First-principles data

compound	space group	functional	atomic volume [A^3/atom]
AlScY2O6	R3, no. 146	GGA-PBEsol	11.4
CuPt-ordered GaAlAs2	-	PET-OMAD-S (machine-learned potential)	22.8